Calculated properties

## SiHCl2 adsorbed on Co/Si-terminated CoSi(100) precovered with 8.5 Cl per nm², 1.17 nm² cell
RPBE//rev-vdW-DF2 results
remark: the same calculation in rev-vdW-DF2 missed its lab check on clean surfaces; the surface itself rearranges
formation energy (against HCl(g), SiH4(g) and H2(g)): 0.63 eV

## amorphous InGaZnO4 with 6.9 OH per nm², band of the bend of OH bonded to Ga and In (mixed with the Mo-O stretch of O bonded to Ga and Mo; the 2nd highest in wavenumber of 3 such; one mode per cell) at the reacting site after the step O-H* + MoO2Cl2 → O-MoO2Cl* + HCl, 1.2 nm² cell
r2SCAN+rVV10 results
remark: one small patch, and a learned potential made the glass; the product may have lower forms
share of the named motion in the band: 58 %

## NH3* → NH2* + H* on Rh(111) already carrying 3.0 × 10¹⁴ PF3/cm², 1.01 nm² of surface per periodic cell
harmonic transition-state theory on optB88-vdW//rev-vdW-DF2 results
remark: the same calculation in rev-vdW-DF2 missed its lab check on clean surfaces' barriers
log10 of the forward rate constant in s⁻¹ (200 °C): -1.5
log10 of the forward rate constant in s⁻¹ (300 °C): 0.9
log10 of the forward rate constant in s⁻¹ (400 °C): 2.6
log10 of the backward rate constant in s⁻¹ (300 °C, per site at unit coverages): 3.0

## bare Cu(111), Si atom (bonded to 2 O and 2 C) of intact adsorbed SiMe2(OMe)2, coverage 1.14 per nm²
r2SCAN+rVV10 results
bond length Si-O: 1.66 Å
shortest bond length Si-C: 1.85 Å
longest bond length Si-C: 1.86 Å
height above the adsorbate-free surface's top heavy atom: 3.3 Å

## thermal atomic layer deposition of ruthenium from Ru(2,4-dimethylpentadienyl)2 and H2O on the Ru(10-11) surface, doses: 10 Pa for 2 s then 100 Pa for 10 s, with 5 s purges, dmpd: 2,4-dimethylpentadienyl
a mean-field microkinetic model on r2SCAN+rVV10//rev-vdW-DF2 (worse than guessing on published processes) results
remark: this model missed its lab check; the model has no sink for the precursor's carbon, so any that stays limits growth; self-limited growth
net Ru growth per cycle (300 °C): 1.2 atoms/nm²
net Ru growth per cycle (400 °C): 1.6 atoms/nm²

## gas-phase formation of SiClI2CH3 and CH4 from SiClI(CH3)2 and HI by protonolysis
transition-state theory with Eckart tunneling on PW6B95-D3(BJ)//ωB97X-D3(BJ) results
remark: the same calculation in ωB97M-V missed its lab check on rates
log10 of the rate constant in cm³ molecule⁻¹ s⁻¹ (100 °C, high-pressure limit): -38.5
log10 of the rate constant in cm³ molecule⁻¹ s⁻¹ (200 °C, high-pressure limit): -33.3
log10 of the rate constant in cm³ molecule⁻¹ s⁻¹ (300 °C, high-pressure limit): -29.9
log10 of the rate constant in cm³ molecule⁻¹ s⁻¹ (400 °C, high-pressure limit): -27.5

## Pt-for-Ni substitution in amorphous Ni50Zr50, site-averaged
PBEsol on r2SCAN geometries results
remark: the same calculation in r2SCAN missed its lab check; a learned potential made the glass; only 2 sites gave a value; sites were chosen for an easy hop of the host's atom
activation energy of the vacancy hop relative to Ni's own (barrier difference less binding): -0.14 eV

## oxygen vacancy near the a-La2O3/a-SiO2 interface, site with 1 La and 2 Si neighbors in amorphous SiO2, 1.5 Å away from interface 2
HISS results
remark: one site in one model; includes a wider rearrangement of the stack; not converged with the cell's size; the same calculation in HSE06 missed its lab check
transition level above valence band of amorphous La2O3 (+2/+1): 2.82 eV
transition level above valence band of amorphous La2O3 (+1/0): 3.18 eV

## a-In–Ga–Zn–O with cation ratio In:Ga:Zn = 1:2:1, Zn atom (neighbours O at 1.92, 1.93 and 1.95 Å; H at 1.71 Å; nearest metal Ga at 3.12 Å; 1.71 Å from the defect) at an O vacancy holding one H (charge +1; as H on metal; the missing O was bonded to 2 In, 1 Ga and 1 Zn; nearest metals Zn at 2.0 Å, In at 2.2 Å, In at 2.3 Å, Ga at 2.5 Å and In at 3.3 Å)
LAK on r2SCAN geometries results
remark: such values missed their lab check; a learned potential made the glass
quadrupole coupling C_Q of ⁶⁷Zn: 13.6 MHz
field-gradient asymmetry η: 0.60

## Zn_4 on clean GaAs(110), without surface reaction
HSE06+D3(BJ)//r2SCAN+rVV10 results
remark: the same calculation in r2SCAN+rVV10 missed its lab check; may include a change of the surface itself; the flat form isn't level
energy of the heaped or upright form less the flat-lying form: 0.15 eV

## H2O2/HCl(aq) oxidation of the Si-H bond of SiH-H at the edge of an H-passivated 10-Si-atom cage cut from bulk silicon, mimicking (100) silicon, 3 additional explicit water molecules, 1 M preassociated etchant, single-step oxidation
ωB97M-V/SMD//B3LYP-D4 results
remark: this method missed its lab check
Gibbs energy of the reactant complex relative to the separated reactants (25 °C): 27.4 kJ/mol
Gibbs energy of the product complex relative to the separated reactants (25 °C): -397.2 kJ/mol

## zinc-blende ZnS (No. 216), vacancy–H defect pair (Vac_S–H_i), charge +1, atom: Zn with 1 H at 1.79 Å and 3 S at 2.33 to 2.39 Å, 1.8 Å from the defect
HSE06 ΔSCF on r2SCAN geometries results
remark: such values missed their lab check, which had only other elements
core-level Zn 2p binding-energy shift (relative to the perfect crystal): 0.60 eV

## Hf at the coincidence interface of Cu(111) with cubic (3C) SiC(111) terminated by Si, one solute atom per 0.72 nm², with SiC strained -1.4% and -1.4% to fit a 13:9 surface-cell match at 13.9° rotation
RPBE results
remark: not checked against measurements; an idealized interface, with no sites tried inside the SiC
segregation energy from a substitutional site in bulk Cu (negative if bound) (most stable site): -0.90 eV

## wurtzite GaN, Cd–In defect pair (Cd_Ga–In_Ga), charge +1, spin 1, about C1 symmetry, nucleus: In with 4 N at 2.10 to 2.12 Å, part of the defect, 5.15 Å from the atom with the most spin
DFT-HSE06 results
remark: the isotropic part lacks core polarization
isotropic ¹¹⁵In hyperfine coupling a: -80.9 MHz
axial ¹¹⁵In hyperfine coupling b (A∥ = a + 2b): 2.44 MHz

## a-In–Ga–Zn–O with cation ratio In:Ga:Zn = 2:1:3, 24 In atoms, sample 5, generated by quenching, no defect introduced
DFT-r2SCAN results
remark: not checked against measurements; a learned potential made the glass
mean initial-state In 1s binding-energy shift (of the 10 bonded to 5 O, relative to the mean of all): 0.00 eV
mean initial-state In 1s binding-energy shift (of the 12 bonded to 6 O, relative to the mean of all): -0.09 eV

## ordered Hf0.5Zr0.5O2 (No. 7), W–O defect pair (W_Hf–O_i), polar orthorhombic phase, Hf and Zr in alternate (001) planes, charge +1, spin 1/2, about C1 symmetry, nucleus: Hf with 7 O at 2.02 to 2.25 Å, 3.14 Å from the atom with the most spin
PBEsol on HSE06 geometries results
remark: this charge is never the stable one
net spin on the atom (in its Voronoi cell): -0.003 electrons

## a shorted capacitor of polar (Pca21) Hf0.5Zr0.5O2 (001) between O-ended RuO2(100) electrodes, 10 cation planes thick, ordered alloy, rutile RuO2 strained to fit the film, abrupt single-domain model, polarization counted from cubic fluorite, planes counted from the interface that the polarization points away from
r2SCAN+rVV10 results
remark: not checked against measurements
density of states at the Fermi level in cation plane 7: 1.2e-05 per eV per cation
density of states at the Fermi level in cation plane 8: 0.00016 per eV per cation
density of states at the Fermi level in cation plane 9: 0.0024 per eV per cation
density of states at the Fermi level in cation plane 10: 0.047 per eV per cation

## TaSi2 (No. 180), unsupported 0.78-nm-thick nanosheet with (10-10) faces, made, atomic layers: 11, termination: Si on both faces, as-cut spacing to next Si layer: 0.66 Å, temperature: 300 K, transport direction: [1-210]
RPBE on rescaled r2SCAN geometries results
remark: not checked against measurements
ballistic conductance per width (Fermi level shifted by -0.2 eV): 4.08 G₀/nm
ballistic conductance per width (Fermi level shifted by -0.1 eV): 2.85 G₀/nm
ballistic conductance per width (Fermi level shifted by +0.1 eV): 2.83 G₀/nm
ballistic conductance per width (Fermi level shifted by +0.2 eV): 2.11 G₀/nm

## ordered Mg0.5Zn0.5Se (No. 115), Ge replacing Mg (Ge_Mg), chemically ordered alloy
DFT-HSE06 results
remark: a further charge may be stable
highest stable charge: 2 e
lowest stable charge: 0.00 e

## BaF2 (111), reaction Ba(NH3)* + NH3(g) → Ba(NH3)2* at a top Ba atom (originally bonded to 7 F), simulation cell with a 1.48 nm² cross-section parallel to the surface
RPBE//r2SCAN+rVV10 results
remark: not checked against measurements
reaction energy of the ligand's uptake: 0.06 eV

## amorphous Al2O3 bearing OH, reconstructed and then loaded with 5.4 HF per square nanometre, recoil ejection of H2O from the surface, H2O kicked as a whole along the outward surface normal, no covalent bonds to the surface, O 0.96 Å below the highest atom, 1.11 nm² cell, 0 K
HSE06 on r2SCAN geometries results
remark: not checked against measurements; a learned potential made the glass
frozen-atom removal energy (to take neutral H2O far away with every atom frozen): 1.10 eV

## diamond-cubic Ge (No. 227), N–O defect pair (N_Ge–O_i), at the measured lattice, charge +1, Cs symmetry, local vibrational mode: the 2nd highest of 5
RPBE results
harmonic wavenumber (64-site cell, one k-point): 510 cm-1

## short-circuited capacitor of monoclinic P21/c HfO2 (001) between O-terminated IrO2(100) electrodes, 8 cation planes thick, clamped to the polar phase's lattice, twofold axis a along the polar phase's long axis, rutile IrO2 strained to fit the film, abrupt single-domain model
RPBE on r2SCAN+rVV10 geometries results
remark: the same calculation in HSE06 missed its lab check; the electrode is strained by up to 5.1%; an electrode reconstructed
electron barrier (mean of both interfaces): 2.42 eV
hole barrier (mean of both interfaces): 1.80 eV

## gaseous Mo(iPr)Cl5, name: pentachloro(isopropyl)molybdenum
G0W0@ωB97X-D3(BJ)//ωB97X-D3(BJ) results
remark: not checked against measurements
binding energy of occupied level 7 (counted from the highest, with levels of like energy grouped): 12.3 eV
binding energy of occupied level 8 (counted from the highest, with levels of like energy grouped): 12.7 eV
binding energy of occupied level 9 (counted from the highest, with levels of like energy grouped): 13.2 eV
binding energy of occupied level 10 (counted from the highest, with levels of like energy grouped): 13.4 eV
binding energy of occupied level 11 (counted from the highest, with levels of like energy grouped): 14.0 eV
binding energy of occupied level 12 (counted from the highest, with levels of like energy grouped): 14.7 eV

## ZrSi2 (No. 63), free-standing [001] nanowire (d = 1.32 nm), 30 atoms per unit cell, composition Zr10Si20
RPBE on rescaled r2SCAN geometries results
remark: this method missed its lab check on elements' work functions
work function: 3.59 eV

## Cu(hfac)2 adsorbed on Al/Cu-terminated η2-CuAl(001) (axes b < c < a), hfac: hexafluoroacetylacetonate
optB88-vdW//rev-vdW-DF2 results
remark: the same calculation in rev-vdW-DF2 missed its lab check on binding energies
harmonic free energy of adsorption at 10 Pa (200 °C): -4.21 eV
harmonic free energy of adsorption at 10 Pa (300 °C): -3.90 eV
harmonic free energy of adsorption at 10 Pa (400 °C): -3.59 eV

## pyridine adsorbed on β-Si3N4(0001) with 6.0 Si-H and 6.0 NH per nm², coverage 0.67 per nm², intact
r2SCAN+rVV10 results
shortest nonbonded distance from adsorbate C to surface H: 2.45 Å

## rutile TiO2 (P42/mnm), As on O's site
r2SCAN with HSE06 band edges results
remark: an unsure finite-size correction; the host's gap is unsure; this method missed its lab check
transition level above valence band (+7/+5): 1.46 eV
transition level below conduction band (+7/+5): 1.92 eV

## the gas-phase protolysis WH3Cl3 + H2 → WH4Cl2 + HCl
transition-state theory with Eckart tunneling on r2SCAN-D4//ωB97X-D3(BJ) results
remark: the same calculation in ωB97M-V missed its lab check on rates; a lower saddle may exist
log10 of the rate constant in cm³ molecule⁻¹ s⁻¹ (100 °C, high-pressure limit): -28.4
log10 of the rate constant in cm³ molecule⁻¹ s⁻¹ (200 °C, high-pressure limit): -24.9
log10 of the rate constant in cm³ molecule⁻¹ s⁻¹ (300 °C, high-pressure limit): -22.5
log10 of the rate constant in cm³ molecule⁻¹ s⁻¹ (400 °C, high-pressure limit): -20.9

## h-BN (P63/mmc), Mg on B's site next to interstitial H, at the measured lattice, charge -1, spin 1/2, about Cs symmetry, nucleus: B with 3 N at 1.48 to 1.51 Å, with the most spin
r2SCAN on HSE06 geometries results
remark: this charge is never the stable one
quadrupole coupling eQVzz/h of ¹¹B: 0.91 MHz
net spin on the atom (in its Voronoi cell): 0.408 electrons

## the aqueous cleavage of the Ga-O bond of Ga(OH)2(H2O)-OSn(OH)3 (a cluster model of an oxide of In, Ga, Zn or Sn, such as IGZO or ITO) by water, 3 further explicit waters, in pure water, hydrolysis
r2SCAN-D4/SMD//B3LYP-D4 results
remark: this method missed its lab check; includes the metal's uptake of water; the metal may hold too few waters; forms with a further bridge, which can be much lower, were left out
Gibbs energy of the reactant complex relative to the separated reactants (25 °C): -84.4 kJ/mol
Gibbs energy of the transition state relative to the separated reactants (Ga-O breaks, 25 °C): -51.8 kJ/mol
Gibbs energy of the product complex relative to the separated reactants (25 °C): -69.4 kJ/mol

## Mn_Si substitution at the CSL Σ5 (310)[001] symmetric tilt boundary in CaF2-structured NiSi2, solute swapped for a Si atom 1.2 Å from the plane of the boundary, one per 0.92 nm² of boundary area
DFT-r2SCAN results
remark: not checked against measurements
segregation energy from a substitutional site in bulk NiSi2 (negative if bound): 0.03 eV